Computed values

formula  system  method  remark  core-level C 1s binding-energy shift (relative to C bonded to 2 H, O and C in gaseous APTES) [eV]  initial-state part of the C 1s shift (relative to C bonded to 2 H, O and C in gaseous APTES) [eV]  final-state (screening) part of the C 1s shift (relative to C bonded to 2 H, O and C in gaseous APTES) [eV]
CH3-terminated amorphous SiO2 (4.1 Si-CH3 nm⁻²)  C atom (in a molecule with no bond to the surface; bonded to 2 H, O and C; one of 3 alike) of intact adsorbed (3-aminopropyl)triethoxysilane, surface coverage 0.69 nm⁻²  r2SCAN ΔSCF on r2SCAN+rVV10 geometries  not checked against measurements; one small patch, and a learned potential made the glass  -0.20  0.34  -0.54